Rh2TiSn [I4/mmm] was studied in r2SCAN meta-GGA, where its volume equals 15.5 Å3/atom.